| Crystal | System | Theory | Mixing enthalpy ΔH_mix with respect to HfSnS2Se2 and ZrSnS2Se2 in the same 2D structure [meV/atom] |
|---|---|---|---|
| HfZr3Sn4S8Se8 | isolated sheet | PET-MAD-S 1.6 (machine-learned potential) | -0.411 |